Computed values

According to r2SCAN meta-GGA, BiSbTeSe2 (R3m) has a formation energy of -0.26 eV/atom.

According to r2SCAN meta-GGA, hexagonal Zr2TiB6 (No. 191) has a formation energy of -1.06 eV/atom.